Computed values

## Ba2(CN2)Cl2 [C2/m]
r2SCAN + SOC results
valence-band spin splitting: 0.00 meV
k-linear spin-splitting coefficient of the valence band: 0.00 eV Å
spin splitting of the conduction band: 0.00 meV
conduction band spin splitting parameter α_c: 0.00 eV Å

## K₃TlCl₆ [P2₁/c, No. 14]
r2SCAN + SOC results
valence-band spin splitting: 0.00 meV
k-linear spin-splitting coefficient of the valence band: 0.00 eV Å
spin splitting of the conduction band: 0.00 meV
conduction band spin splitting parameter α_c: 0.00 eV Å